First-principles data

scandium gold carbide (Sc₃AuC₂) [No. 194] / DFT-r2SCAN / principal EFG component V_zz at the Au site: 17.5 ×10²¹ V/m² / EFG asymmetry parameter η at the Au site: 0.00 / magnitude of C_Q(Au): 231 MHz / max. NQR freq. (Au): 116 MHz
CoRh₆Ir intermetallic [No. 123] / DFT-r2SCAN / principal EFG component V_zz at the Ir site: 2.74 ×10²¹ V/m² / EFG asymmetry parameter η at the Ir site: 0.00
Ca₂IrCu intermetallic [No. 38] / DFT-r2SCAN / principal EFG component V_zz at the Ir site: 10.3 ×10²¹ V/m² / EFG asymmetry parameter η at the Ir site: 0.55 / magnitude of C_Q(Ir): 203 MHz / max. NQR freq. (Ir): 106 MHz
ErPtSi [Pnma] / DFT-r2SCAN / principal EFG component V_zz at the Pt site: 16.4 ×10²¹ V/m² / EFG asymmetry parameter η at the Pt site: 0.22
Fe₂Pd₃Pt intermetallic [No. 63] / DFT-r2SCAN / principal EFG component V_zz at the Pt site: 2.05 ×10²¹ V/m² / EFG asymmetry parameter η at the Pt site: 0.28
palladium gold boride (Pd₄AuB) [No. 15] / DFT-r2SCAN / principal EFG component V_zz at the Au site: 0.91 ×10²¹ V/m² / EFG asymmetry parameter η at the Au site: 0.21 / magnitude of C_Q(Au): 12.1 MHz / max. NQR freq. (Au): 6.09 MHz
sodium thallium mercury chloride (NaTlHgCl₄) [No. 11] / r2SCAN+rVV10 / principal EFG component V_zz at the Hg site: 11.3 ×10²¹ V/m² / EFG asymmetry parameter η at the Hg site: 0.79 / magnitude of C_Q(Hg): 106 MHz / max. NQR freq. (Hg): 58.2 MHz
Li3Cd2IrO6 [C2/m] / DFT-r2SCAN / principal EFG component V_zz at the Ir site: 5.62 ×10²¹ V/m² / EFG asymmetry parameter η at the Ir site: 0.44 / magnitude of C_Q(Ir): 111 MHz / max. NQR freq. (Ir): 57.2 MHz
Ba6MgIn2 [C2/m] / DFT-r2SCAN / principal EFG component V_zz at the Mg site: -1.85 ×10²¹ V/m² / EFG asymmetry parameter η at the Mg site: 0.00 / magnitude of C_Q(Mg): 8.88 MHz / max. NQR freq. (Mg): 2.66 MHz / principal EFG component V_zz at the In site: -5.11 ×10²¹ V/m² / EFG asymmetry parameter η at the In site: 0.45
Sc2AuAlC [P4/mmm] / DFT-r2SCAN / principal EFG component V_zz at the Au site: 9.36 ×10²¹ V/m² / EFG asymmetry parameter η at the Au site: 0.00
Rb3Au3As2 [R-3m] / r2SCAN+rVV10 / principal EFG component V_zz at the Au site: -47.9 ×10²¹ V/m² / EFG asymmetry parameter η at the Au site: 0.15 / magnitude of C_Q(Au): 634 MHz / max. NQR freq. (Au): 318 MHz / principal EFG component V_zz at the As site: -0.28 ×10²¹ V/m²
Fe₄Pd₄Pt intermetallic [No. 139] / DFT-r2SCAN / principal EFG component V_zz at the Pt site: -6.00 ×10²¹ V/m² / EFG asymmetry parameter η at the Pt site: 0.00